Calculated properties

- tetragonal Pb₂CGe (space group P-4m2, No. 115): r²SCAN DOS near EF (about ±0.2 eV) 0.275 states/eV per atom, mean Fermi speed 4.374 10⁵ m/s, isotropic shear modulus μ (Hill approximation) 19.93 GPa, isotropic Young's modulus in the Voigt–Reuss–Hill (VRH) scheme 53.66 GPa, elastic constant C11 75.54 GPa, elastic constant C12 53.33 GPa
- trigonal MgZn₂O₃ (space group P3m1, No. 156), P3m1 order with 17% unlike pairs: GGA-PBE formation energy -1.85 eV per atom
- rhombohedral Cs₂Ni₃ZrF₁₂ (space group R-3m, No. 166): GGA-PBE ρ_calc 4.125 g/cm3, average distance from each atom to its closest neighbor 2.123 angstrom, lattice parameter a 7.428 angstrom, c-axis lattice parameter 19.24 angstrom, average distance from the Ni site to its 4 nearest neighbors 1.996 angstrom
- tetragonal YPt₂Si₂ (space group I4/mmm, No. 139): PW91 (remark: doubtful: it includes the strain energy of another functional's geometry) formation energy -1.01 eV per atom
- RbCuScN2 (space group P-4m2), +3% uniaxial strain along [100]: r²SCAN DOS near EF (about ±0.2 eV) 0.218 states/eV per atom, spin polarisation near the Fermi level 25.00 %, largest single-site spin moment (m_max) 0.328 μB
- orthorhombic InAl₃P₂As₂ (space group Pmm2, No. 25), +3% biaxial strain in the (010) plane: GFN1-xTB (tight binding) volume per atom 23.5 Å^3/atom
- trigonal Al₆PAs₅ (space group P3m1, No. 156): SCAN computed band gap 1.66 eV
- CsAsF6 (space group R-3): GGA-PBEsol (remark: doubtful; without LO-TO splitting) highest Γ-point phonon frequency 628 cm⁻¹